Computed values

As1 Be1 H1 Sr1 (P3m1, trigonal) by GLLB-SC => electron band mass 0.54 m_0
MgHgO2 (R-3m) by HSE => electron band mass 0.43 m_0
Hg1 Mg4 S2 Se3 (R3m, rhombohedral) by r2SCAN+rVV10 => electron band mass 0.18 m_0
S2 Sc2 Te1 (Immm, orthorhombic) by optB88-vdW => electron band mass 0.74 m_0
CaPdSb2O6 (R3) by GGA-PBEsol => electron band mass 0.99 m_0
SrAgSeCl (P4/nmm) by DFT-LDA => electron band mass 0.20 m_0
Cl1 Cu1 O2 Sr2 (R-3m, rhombohedral) by r²SCAN => electron band mass 0.67 m_0
Ag1 K4 Na3 O4 (I-42m, tetragonal) by WC => electron band mass 0.34 m_0
Zr3TiF8 (R3m) by rVV10 => electron band mass 0.96 m_0
Hf1 Pt2 S2 Se4 (C2/m, monoclinic) by DFT-LDA (remark: doubtful: the gap is so narrow that the bands may be inverted) => electron band mass 0.58 m_0
O2 S1 Sc2 (P-3m1, trigonal) by r²SCAN => electron band mass 0.80 m_0
Mg2Zn4Se3Te3 (P3m1) by r2SCAN+rVV10 => electron band mass 0.15 m_0